| Formula | Space group | Functional | net spin moment [μB/atom] |
|---|---|---|---|
| Na3GdAt6 | C2 | r2SCAN+rVV10 | 0.70 |
| C₁₂H₂₄Cl₂N₄NiO₁₈Sr₂ | P1̄, #2 | r2SCAN+U+rVV10 | 0.03 |